{"compound": "V_Ga-H complex near the interface of Si3N4 on polar Al0.25Ga0.75N faces", "system": "in the Al0.25Ga0.75N layer, 3.2 Å from its metal-polar (0001) boundary with Si3N4 (interface 1)", "method": "r²SCAN", "remark": "one site in one model; the defect moves or rebonds away from this site; includes a wider rearrangement of the stack; not checked against measurements", "H binding energy at fixed charge state q = +3 (free-atom reference, positive = bound) [eV]": 4.06, "H binding energy at fixed charge state q = +2 (free-atom reference, positive = bound) [eV]": 4.50, "Eb vs. free H atom (EF = EV of Al0.25Ga0.75N, positive when bound) [eV]": 4.24}